compound, space group, case, theory, remark, result
amorphous Si2N2O, -, "reaction Si-N + HCl → Si-Cl + H-N of one molecule with one Si-N bond, at one 1.72 Å bond picked for a low transition state, with the attacked Si bonded to 1 O and 3 N, and the leaving N to 3 Si at angles of 87° and 122° to the bond", PBE0-D3(BJ) on r²SCAN+rVV10 geometries, a learned potential made the glass, calculated zone-centre energy gap of the cell prior to the molecule's arrival 4.96 eV; calculated reactant-state energy gap of the cell at the Gamma point (molecule alongside) 4.94 eV
amorphous ternary oxide containing indium and zinc in a mole ratio of 1 to 2, -, "Zn atom (bonded to 4 O; 3.34 Å from the defect) at interstitial H (charge -1; as H on metal; nearest metals Zn at 1.7 Å, Zn at 2.0 Å, In at 2.0 Å, In at 2.8 Å and Zn at 3.3 Å)", HSE06 on r²SCAN geometries, such values missed their lab check; a learned potential made the glass; it may ionize in a larger cell; usually not the lowest form at this charge, zinc-67 quadrupolar coupling C_Q 13.5 MHz
CH2_ad on the ruthenium (0001) facet already bearing Cp ligands at a surface density of 1.9 nm⁻², -, supercell area of 1.59 nm², RPBE//rev-vdW-DF2, the same calculation in rev-vdW-DF2 missed its lab check on clean surfaces; the clean surface's cell may differ in width, adsorption energy difference from the bare surface (positive if weaker) 0.17 eV
Al1 C1 Ti2, P63/mmc, point defect Li_Ti, RPBE on r²SCAN geometries, not checked against measurements; a structure wasn't relaxed in its final electronic state, solution energy of Li relative to bulk Li and bulk Ti 2.82 eV
InGaZnO4 (indium gallium zinc oxide), P2/m, "nearest-neighbor Vac_In–Mg_Zn pair, cation-ordered model, 6-fold O-coordinated In site, mean neighbour distance 2.19 Å, spin moment 1 μB at charge -2 and 0 μB at charge -3", HSE, the same atoms are lower as another defect; the pair isn't bound at some charges, (2−/3−) triple acceptor level above the valence band 1.54 eV; (2−/3−) triple acceptor level below the conduction band 1.48 eV
anatase titania, I41/amd, "Pt hopping between interstitial positions, path: the lowest for long-range travel, charge +2", r²SCAN, not checked against measurements, "lowest eigenvalue of the saddle-point elastic dipole tensor relative to the orientation-averaged ground state (positive for lattice expansion) -2.1 eV; middle principal value of the elastic dipole difference between the transition state and the orientational average of the ground state, positive for expansion 4.8 eV; maximum eigenvalue of the elastic dipole difference P_saddle − ⟨Pgs⟩, with ⟨ ⟩ the average over orientations (positive = expansive) 11.1 eV"
non-crystalline In–Ga–Zn oxide with [In]:[Ga]:[Zn] = 1:1:4, -, "O atom (bonded to 2 In, 1 Ga and 1 Zn; 3.40 Å from the defect) at interstitial H (charge +1; as a hydroxyl; nearest metals Zn at 2.4 Å, In at 2.5 Å, Zn at 2.5 Å, In at 2.6 Å and Zn at 2.7 Å)", LAK on r²SCAN geometries, "such values missed their lab check; a learned potential made the glass; includes a lasting rearrangement of the glass; the sign means little, as η is near 1", nuclear quadrupole coupling constant C_Q of ¹⁷O -1.38 MHz
m-hafnium dioxide, -, "nearest-neighbor Cu_i–Y_Hf pair, charge +1, spin 1/2, about C1 symmetry, nucleus: Hf with 7 O at 2.05 to 2.20 Å and 1 Cu at 2.55 Å, 2.55 Å from the atom with the most spin", r²SCAN on HSE06 geometries, -, net unpaired spin inside the atomic Voronoi polyhedron -0.005 electrons
amorphous ternary oxide containing gallium and zinc in a mole ratio of 5 to 1, -, "O atom (neighbours Ga at 1.91 Å (which has 4 O), Ga at 1.92 Å (4 O), Ga at 1.95 Å (5 O); 1.63 Å from the defect) at an O vacancy (charge +2; the missing O was bonded to 2 Ga and 1 Zn; nearest metals Ga at 1.8 Å, Zn at 2.4 Å, Ga at 2.5 Å, Ga at 3.2 Å and Ga at 3.5 Å)", HSE06 ΔSCF on r²SCAN geometries, "not checked against measurements; a learned potential made the glass; without the cell's charged background, about 0.2 eV higher per unit of positive charge", O 1s core-level binding energy shift relative to the O average in the defect-free film 0.55 eV
MgAl2O4 in non-crystalline form, -, "one Ar atom, lowest-energy interstitial site of one cell, centre 2.15 Å from the nearest pristine host atom, shortest contact with the host Ar···O 2.59 Å", r²SCAN on r²SCAN+rVV10 geometries, not checked against measurements; a learned potential made the glass; bonds of the glass change, energy of solution from the gas phase (negative if energetically favourable) 2.27 eV
ferroelectric orthorhombic (Pca2_1) ZrO2 with 1.56% uncompensated oxygen vacancies (per O site), -, "(111) orientation, -2% equibiaxial strain, Zr32O63 simulation cell, homogeneous switching through the tetragonal (T) phase", GGA-PBEsol, the same calculation in r2SCAN+rVV10 missed its lab check; real films switch at far lower fields, "homogeneous-switching coercive field from the path's steepest slope, forward 8.6 MV/cm; Ec (intrinsic, max. path slope, backward) 8.5 MV/cm"
N3 Ta4, I4/mmm, "point defect In_Ta, vacancy-ordered rock-salt structure, lowest-energy inequivalent site", RPBE on r²SCAN geometries, not checked against measurements, solution energy of In relative to bulk In and bulk Ta 3.50 eV
amorphous ternary oxide containing indium and gallium in a mole ratio of 1 to 2, -, "O atom (neighbours Ga at 1.91 Å (which has 5 O), In at 2.14 Å (5 O), In at 2.16 Å (5 O)), quenched, defect-free, sample ID 5, 1 eV broadening applied, energy calibrant: measured ZnO peak", r²SCAN with a full core hole, such values missed their lab check; a learned potential made the glass, O K-edge XANES onset energy at σ = 0.25 Mb 531.60 eV; center of gravity of the O K-edge absorption from 528 to 548 eV 538.23 eV; O K-edge NEXAFS peak position (1st of 2) 533.2 eV; O K-edge photoabsorption peak location (no. 2 of 2) 536.0 eV
"freestanding (111)-oriented ZrO2 thin film 6 cation layers thick, cut from the ferroelectric orthorhombic Pca2_1 phase", -, "P ∥ c, 1 × (OH⁻ at +P, H⁺ at −P), 2 Y_Zr + 1 V_O per 46 Å² cell, dopants in the +P surface cation layer", r²SCAN+rVV10, not checked against measurements; includes a lasting rearrangement of the host, solution energy relative to bixbyite Y2O3 and monoclinic ZrO2 -0.794 eV per Y
gaseous NbF5(py), -, name: pentafluoro(pyridine)niobium, ωB97M-V without VV10//ωB97X-D3(BJ), -, total dipole moment 6.91 D
the aqueous cleavage of the Sn-N bond of SnF3-NHSn(OH)3 (a cluster model of the oxidised surface of a nitride of Sn) by HCl, -, "3 further explicit waters, etchant at 1 mol/L, its parts already together, a path on which the metal first binds the new group", PBE0-D3(BJ)/SMD//B3LYP-D4, "this method missed its lab check; rough, as its top isn't a saddle; the metal has fewer neighbors than in many solids, so may react far more easily than its film; the metal may hold too few waters; ωB97M-V's barriers on metals are below measured ones; forms with a further bridge, which can be much lower, were left out", "overall free-energy barrier ΔG‡ (25 °C, largest climb from the reactants or any earlier minimum) 90.2 kJ/mol; lg(k/s⁻¹) per bond from Eyring theory at 25 °C and c(preassociated etchant) = 1 mol/L -3.0"